Q: What does r2SCAN+D3(BJ) give for InSb₃Te₆ (Cm) (+5.4% [001]/[010] shear strain)?
A: The energy relative to the unstrained cell is 6.140 meV/atom and the shear stress is 1.117 GPa.

Q: What does DFT (PBE) give for a two-dimensional structure of GeBi₂Te₄ (uniaxial strain of +0.5% in the sheet plane, transverse to the shortest primitive vector)?
A: The energy relative to the unstrained cell is 0.099 meV/atom and the uniaxial stress, positive in tension is 0.346 N/m.

Q: What does rigid-ion Morse (force field) give for ordered Sn₀.₅Ge₀.₅O₂ (Cmmm) (-0.8% uniaxial strain parallel to [100])?
A: The energy relative to the unstrained cell is 0.821 meV/atom and the uniaxial stress, positive in tension is -3.106 GPa.

Q: What does PET-OMat-S (machine-learned potential) give for cubic SnCsBr₃ (-1% uniaxial strain parallel to [110])?
A: The energy relative to the unstrained cell is 0.201 meV/atom and the uniaxial stress, positive in tension is -0.159 GPa.

Q: What does DFT (PBEsol) give for ZrPbO₃ (Amm2) (+3% equibiaxial strain in (001)) (remark: doubtful)?
A: The energy relative to the unstrained cell is 20.10 meV/atom.

Q: What does PET-OMat-S (machine-learned potential) give for PtCo₃Fe₂ (Cmmm) (-2% equibiaxial strain in (001))?
A: The energy relative to the unstrained cell is 1.879 meV/atom and the mean in-plane stress, positive in tension is -0.697 GPa.

Task: estimate the PET-OMat-S (machine-learned potential) result for ordered Hf₀.₇₅Ti₀.₂₅O₂ (Immm) (+1.5% uniaxial strain parallel to [100]).
Answer: energy relative to the unstrained cell 3.152 meV/atom and uniaxial stress, positive in tension 5.453 GPa

Q: What does DFT (PBE) give for SrPbTi2O6 (I-42m) (+1% uniaxial strain along [001])?
A: The energy relative to the unstrained cell is 0.781 meV/atom and the uniaxial stress, positive in tension is 2.056 GPa.

Task: estimate the DFT (PBE) result for ordered In₀.₅Al₀.₅N (P3m1) (-2% equibiaxial strain in (112̄0)).
Answer: energy relative to the unstrained cell 9.965 meV/atom and mean in-plane stress, positive in tension -5.963 GPa

Task: estimate the LAK result for half-Heusler TiCoSb (F-43m) (+2.4% uniaxial strain along [110], other dimensions held).
Answer: energy relative to the unstrained cell 7.413 meV/atom and uniaxial stress, positive in tension 5.643 GPa

Task: estimate the SevenNet-0+D3(BJ) (machine-learned potential) result for ZnSc₂SiO₆ (P2₁/c) (+1.5% [100]/[010] shear strain).
Answer: energy relative to the unstrained cell 0.535 meV/atom and shear stress 1.156 GPa

Q: What does DFT-LDA give for NbSSe (P6̄m2) (-3% uniaxial strain parallel to [0001])?
A: The energy relative to the unstrained cell is 4.520 meV/atom and the uniaxial stress, positive in tension is -2.681 GPa.